formula; space group; method; result
Ag4TiTa3O12; R-3; r²SCAN; "density 8.58 g/cm³; energy above competing phases 32 meV/atom; cohesive energy 5.86 eV/atom; states at Fermi level 0.41 per eV per atom"
Mn2Co4GaP; R-3m; r²SCAN; "density 8.36 g/cm³; energy above competing phases 22 meV/atom; cohesive energy 4.28 eV/atom; states at Fermi level 0.33 per eV per atom"
SiH3F (fluorosilane); Cmc21; rev-vdW-DF2; "density 1.22 g/cm³; energy above competing phases 47 meV/atom"
KNaSiF6 (potassium sodium hexafluorosilicate); P42/mmc; r²SCAN; "density 2.72 g/cm³; cohesive energy 4.68 eV/atom"
CsIF6 (cesium hexafluoroiodate(V)); Fm-3m; GGA-PBE; "density 2.40 g/cm³; cohesive energy 3.08 eV/atom"
CaTmNiGe3; Pmmn; r²SCAN; "density 6.93 g/cm³; energy above competing phases 39 meV/atom; states at Fermi level 0.48 per eV per atom"
YIrPtSi; Cmcm; r²SCAN; "density 11.58 g/cm³; cohesive energy 6.69 eV/atom; states at Fermi level 0.288 per eV per atom"
CaIrAs; P213; r²SCAN; "density 7.86 g/cm³; energy above competing phases 29 meV/atom; cohesive energy 4.88 eV/atom; states at Fermi level 0.20 per eV per atom"